| Compound | Space group | Case | Method | Remark | Result |
|---|---|---|---|---|---|
| anti-K2NiF4-type Ca₄Bi₂O | - | electrons in the conduction band | r²SCAN + SOC | The undoped crystal's own electrons and holes change the coefficient by 10 μV/K or more up to 10¹⁸ per cm³ at 900 K, and the second set's often at heavier doping and lower temperature too. Those values hang on the gap, and on giving electrons and holes the same relaxation time. r2SCAN usually makes a gap too narrow. HSE06 gives these bands a gap of 0.87 eV | Seebeck coefficient (1e+18 cm⁻³ doping, 900 K) -323 μV/K; Seebeck coefficient (1e+19 cm⁻³ doping, 900 K) -316 μV/K; Seebeck coefficient (1e+20 cm⁻³ doping, 900 K) -157 μV/K |
| galena (PbS) | Fm-3m | holes | r²SCAN + SOC | The undoped crystal's own electrons and holes change the coefficient by 10 μV/K or more up to 10¹⁸ per cm³ at 300 K, up to 10¹⁹ at 600 K and up to 10¹⁹ at 900 K, and the second set's often at heavier doping and lower temperature too. Those values hang on the gap, and on giving electrons and holes the same relaxation time. r2SCAN usually makes a gap too narrow. HSE06 gives these bands a gap of 0.29 eV | Seebeck coefficient (1e+18 cm⁻³ doping, 900 K) 16 μV/K; Seebeck coefficient (1e+19 cm⁻³ doping, 900 K) 120 μV/K; Seebeck coefficient (1e+20 cm⁻³ doping, 900 K) 173 μV/K; Seebeck coefficient (1e+21 cm⁻³ doping, 900 K) 113 μV/K |
| Ca₃AlAs₃ | Pnma | p-type conduction | HSE06 + SOC | - | Seebeck coefficient (1e+18 cm⁻³ doping, 900 K) 619 μV/K; Seebeck coefficient (1e+19 cm⁻³ doping, 900 K) 424 μV/K; Seebeck coefficient (1e+20 cm⁻³ doping, 900 K) 238 μV/K; Seebeck coefficient (1e+21 cm⁻³ doping, 900 K) 101 μV/K |
| Bi₂Ge₂Te₅ | R3m | p-type conduction | HSE06 + SOC | - | Seebeck coefficient (1e+18 cm⁻³ doping, 900 K) -19 μV/K; Seebeck coefficient (1e+19 cm⁻³ doping, 900 K) -15 μV/K; Seebeck coefficient (1e+20 cm⁻³ doping, 900 K) 15 μV/K; Seebeck coefficient (1e+21 cm⁻³ doping, 900 K) 44 μV/K |
| BaHf(AsO₄)₂ | C2/m | electrons in the conduction band | HSE06 + SOC | - | Seebeck coefficient (1e+18 cm⁻³ doping, 900 K) -656 μV/K; Seebeck coefficient (1e+19 cm⁻³ doping, 900 K) -458 μV/K; Seebeck coefficient (1e+20 cm⁻³ doping, 900 K) -268 μV/K; Seebeck coefficient (1e+21 cm⁻³ doping, 900 K) -96 μV/K |
| La2ZnTi2O8 | P-4m2 | holes | r²SCAN + SOC | - | Seebeck coefficient (1e+18 cm⁻³ doping, 900 K) 825 μV/K; Seebeck coefficient (1e+19 cm⁻³ doping, 900 K) 627 μV/K; Seebeck coefficient (1e+20 cm⁻³ doping, 900 K) 430 μV/K; Seebeck coefficient (1e+21 cm⁻³ doping, 900 K) 240 μV/K |
| Na6(SO4)2ClF | Fm-3m | holes | r²SCAN + SOC | The holes are so heavy that they may hop rather than move in bands, which the calculation assumes | Seebeck coefficient (1e+18 cm⁻³ doping, 900 K) 928 μV/K; Seebeck coefficient (1e+19 cm⁻³ doping, 900 K) 729 μV/K; Seebeck coefficient (1e+20 cm⁻³ doping, 900 K) 530 μV/K; Seebeck coefficient (1e+21 cm⁻³ doping, 900 K) 329 μV/K |
| SrAuScTe₃ | P2₁/m | p-type conduction | HSE06 + SOC | - | Seebeck coefficient (1e+18 cm⁻³ doping, 900 K) 181 μV/K; Seebeck coefficient (1e+19 cm⁻³ doping, 900 K) 325 μV/K; Seebeck coefficient (1e+20 cm⁻³ doping, 900 K) 164 μV/K; Seebeck coefficient (1e+21 cm⁻³ doping, 900 K) 60 μV/K |